DFT results

Calculations on Hf3Nb3Si2 in R32 (1 + 1 superlattice) with MACE-MPA-0 (machine-learned potential) yield a bulk modulus B<sub>0</sub> of 177 GPa.

Calculations on cubic LiCo<sub>2</sub>Si in #225 with DFT (LDA) yield a bulk modulus B<sub>0</sub> of 205 GPa.

With PET-MAD-S 1.6 (machine-learned potential), we obtain for Ir2SnGe in Pmma (1 + 1 superlattice) a bulk modulus B<sub>0</sub> of 168 GPa.

With hybrid DFT (HSE06), we obtain for AlB2-type LuB<sub>2</sub> a bulk modulus B<sub>0</sub> of 183 GPa.